{"formula": "Cs4BrCl3", "sg": "Cmmm", "xc": "r²SCAN+rVV10", "Cs 5p orbital occupancy per atom": 6.0, "occupied Cs 5p band center relative to the valence band maximum [eV]": -6.06, "Br 4p orbital occupancy per atom": 5.8, "occupied Br 4p band center relative to the valence band maximum [eV]": -0.14, "Cl 3p orbital occupancy per atom": 5.8, "occupied Cl 3p band center relative to the valence band maximum [eV]": -0.49}